First-principles data

| compound | space group | functional | result | experiment |
|---|---|---|---|---|
| AgCs3Sn4 | Pmmn, no. 59 | r2SCAN+rVV10 | density 4.79 g/cm³; energy above competing phases -16 meV/atom; cohesive energy 2.78 eV/atom | - |
| AsCd2Sb3Sn2 | C2, no. 5 | r2SCAN+rVV10 | density 5.73 g/cm³; energy above competing phases 9 meV/atom; cohesive energy 2.71 eV/atom; states at Fermi level 0.00 per eV per atom | - |
| Al2As4Sr3 | C2/c, no. 15 | r2SCAN meta-GGA | density 4.21 g/cm³; energy above competing phases -39 meV/atom; cohesive energy 3.84 eV/atom | density = 4.259 g/cm³ (monoclinic, 200 K, from X-ray cell) |
| tetragonal spinel Cr2CuO4 | - | r2SCAN+rVV10 | density 5.53 g/cm³; energy above competing phases 11 meV/atom; cohesive energy 5.28 eV/atom | density = 5.4 g/cm³ (tetragonal spinel) |
| Zr2Ti3Sn5O15 | Pmm2 | r2SCAN meta-GGA | density 5.61 g/cm³; energy above competing phases 149 meV/atom; cohesive energy 5.88 eV/atom | - |
| Na2O4Te | Pbcn, no. 60 | r2SCAN meta-GGA | density 4.37 g/cm³; energy above competing phases -23 meV/atom; cohesive energy 3.82 eV/atom | density = 4.28 g/cm³ (orthorhombic, measured density) |
| Gd3O7Sb | Cmcm, no. 63 | r2SCAN meta-GGA | density 7.77 g/cm³; energy above competing phases -62 meV/atom; cohesive energy 6.29 eV/atom | - |
| La3SnO | Pm-3m | r2SCAN+rVV10 | density 7.17 g/cm³; energy above competing phases -13 meV/atom; cohesive energy 5.52 eV/atom; states at Fermi level 0.89 per eV per atom | - |
| Fe11Ru5 | P4/mmm, no. 123 | r2SCAN meta-GGA | density 9.20 g/cm³; energy above competing phases 26 meV/atom; cohesive energy 5.15 eV/atom; states at Fermi level 0.68 per eV per atom | - |
| S3SbSc | R3m, no. 160 | r2SCAN+D4 | density 3.83 g/cm³; energy above competing phases 81 meV/atom | - |
| BeKO4P | Pna21, no. 33 | r2SCAN meta-GGA | density 2.72 g/cm³; energy above competing phases -85 meV/atom; cohesive energy 5.47 eV/atom | - |
| Ir2WZn | Pmm2, no. 25 | r2SCAN meta-GGA | density 18.16 g/cm³; energy above competing phases 214 meV/atom; cohesive energy 6.04 eV/atom; states at Fermi level 0.69 per eV per atom | - |
| BiCu8Ga7O16 | P1, no. 1 | r2SCAN meta-GGA | density 6.15 g/cm³; energy above competing phases 173 meV/atom; cohesive energy 4.36 eV/atom | - |
| GaNbSi | Cmcm, no. 63 | r2SCAN+rVV10 | density 6.90 g/cm³; energy above competing phases -2 meV/atom; cohesive energy 5.38 eV/atom; states at Fermi level 0.22 per eV per atom | - |
| Mg3S2Se | P-3m1, no. 164 | r2SCAN+rVV10 | density 3.26 g/cm³; energy above competing phases 12 meV/atom; cohesive energy 3.99 eV/atom | - |
| CdTe2Zn | I-42d, no. 122 | r2SCAN meta-GGA | density 5.67 g/cm³; energy above competing phases 5 meV/atom; cohesive energy 2.33 eV/atom | - |